DFT results

| crystal | symmetry | method | result |
|---|---|---|---|
| NbCo6Al5 | Cmmm | DFT (r2SCAN) | highest spin moment in any atom-centred sphere 0.91 μ_B |
| CuFeSe<sub>4</sub> | P2<sub>1</sub>/c | DFT (r2SCAN) | highest spin moment in any atom-centred sphere 3.20 μ_B; average spin splitting in the highest 1 eV of occupied states 0.063 eV; splitting between spin-up and spin-down bands averaged over the bottom 1 eV of empty states 0.067 eV; total energy of the lowest non-AM ordering minus that of the lowest AM ordering 51 meV per magnetic atom |
| Ba<sub>2</sub>MnF<sub>6</sub> | P-3m1 | r2SCAN+U | highest spin moment in any atom-centred sphere 4.24 μ_B |
| Ba2MnZn2As2O2 | I4/mmm | DFT (r2SCAN) | highest spin moment in any atom-centred sphere 3.99 μ_B |
| Ca<sub>2</sub>PdNbO<sub>6</sub> | P2<sub>1</sub>/m | DFT (r2SCAN) | highest spin moment in any atom-centred sphere 0.53 μ_B; total energy of the lowest non-AM ordering minus that of the lowest AM ordering -40 meV per magnetic atom |
| Li<sub>2</sub>MoO<sub>3</sub> | C2/m | r2SCAN+U | highest spin moment in any atom-centred sphere 1.01 μ_B |
| ZrTiMn11 | Cm | DFT (r2SCAN) | highest spin moment in any atom-centred sphere 3.65 μ_B |
| CoTi(PO4)2 | P-1 | r2SCAN+U | highest spin moment in any atom-centred sphere 2.58 μ_B |